Q: What does r2SCAN give for the (110) facet of FeIr₃ (space group I4/mmm, No. 139)?
A: The surface energy γ is 2.81 J/m².

Task: estimate the r2SCAN+rVV10 result for BaPd₂Zn₂ (space group Fddd, No. 70).
Answer: mean atomic volume 21.6 Å³ per atom

Q: What does r2SCAN give for Bi₈In₃Nb₄WO₂₈ (space group P1, No. 1)?
A: The site magnetic moment (max.) is 0.33 Bohr magnetons, the saturation magnetic polarisation Js is 0.00 T and the energy change from FM to the most stable non-FM ordering is -2 meV per magnetic atom.

Q: What does r2SCAN give for Ni₇Ir₃ (space group C2/m, No. 12)?
A: The volumetric mass density is 13.83 g/cm3, the energy relative to competing phases is 50 meV per atom, the E_coh is 5.36 eV atom⁻¹ and the DOS(EF) is 1.22 per eV per atom.

Q: What does the study of doping limits (r2SCAN, against HSE06's band edges) give for ilmenite CdSnO₃?
A: The E_CBM − E_pin for n-type doping is -1.46 eV, the p-type pinning energy relative to the VBM is 1.79 eV and the min(n-type doping limit below CBM, p-type doping limit above VBM) is -1.46 eV.

Task: estimate the r2SCAN result for the (112̄0) facet of ScMn₆Ga₂Ge₄ (space group P6̄m2, No. 187).
Answer: workfunction 3.85 eV

Task: estimate the r2SCAN result for Co₃Al (space group Fm3̄m, No. 225).
Answer: mean atomic volume 11.3 Å³ per atom

Task: estimate the r2SCAN result for interstitial helium (Heᵢ) in TaPd (space group P4/nmm, No. 129).
Answer: binding energy of a single interstitial He atom -4.27 eV and lattice volume expansion due to a single helium interstitial 8.9 Å³